First-principles data

KTlGeTe5 in I4/mcm by HSE06 => calculated smallest direct gap 0.37 eV, calculated band gap including spin-orbit coupling 0.26 eV
BaMg2F6 in P4/mmm, tetragonal by a search for hops corrected in HSE06 (with a learned potential, which alone relaxed some or all structures) => F vacancy migration barrier along the lowest-energy path (HSE06) 0.20 eV
SrNi3Ge2 in P63/mmc, hexagonal by r2SCAN => crystallographic density D_x 6.83 g/cm3, decomposition energy ΔE_d (compound minus competing phases) 5 meV per atom, energy of cohesion 4.36 eV per atom, electronic DOS g(E_F) 0.43 per eV per atom
BiRuO5 in P1, triclinic by r²SCAN+rVV10 => crystallographic density D_x 5.87 g/cm3, decomposition energy ΔE_d (compound minus competing phases) 159 meV per atom, energy of cohesion 4.28 eV per atom
La2Ag3 in Cmcm by r2SCAN => shear modulus μ 14 GPa, modulus of elasticity 38 GPa
MgCd2Se2S in Cc, monoclinic, (110) surface by r2SCAN => surface energy per unit area 0.42 J/m^2
Y2Ir2Ge in Immm, orthorhombic, (101) surface by r2SCAN => work function 3.17 eV
CuMg2AlSe4 in I-4, tetragonal by HSE06 => E_form -1.10 eV per atom
Ag4(SO4)Te in P213, cubic, (100) surface by r2SCAN => IP 6.20 eV
In3GaO6 in R-3, rhombohedral by HSE06 => HSE06 Fermi surface complexity factor for electrons 1, effective mass m* of electrons along the axis of smallest mass from the HSE06 hybrid functional 0.23 mₑ, HSE06 electron effective mass along the heaviest direction 0.24 mₑ, assured n-type complexity factor calculated with the HSE06 hybrid functional 1, assured HSE06 electron DOS effective mass 0.23 mₑ, min[E_CB2(k) − E_CB1(k)] for k near the CBM (HSE06, up to 5 eV) 4.11 eV
uranyl molybdate (UMoO6) in P21/c, monoclinic, (110) surface by r²SCAN+rVV10 (remark: about 0.9 eV less on a face of like energy) => semilocal EA 6.27 eV, E_vac − E_VBM (semilocal DFT) 8.79 eV
β′-molybdenum trioxide in P21/c, monoclinic, face: (0 0 1), u: Mo 4 by r²SCAN+U with 4 eV on Mo => overpotential for the oxygen evolution reaction (OER) 1.33 V, free energy change from *OH to *O 2.23 eV, OH adsorption free energy 2.56 eV